First-principles data

HSE run on tetragonal Ca₂SrBr₂F₄ in I4/mmm finished: calculated VBM–CBM gap = 6.02 eV
HSE run on triclinic Hf₄La₃RbSb₂Te₂O₂₄ in P1 finished: calculated VBM–CBM gap = 4.70 eV